According to SCAN, the (010) surface of Ga3AlAs4 (Cm) (6.1 Å film) has an electron affinity χ of 4.48 eV.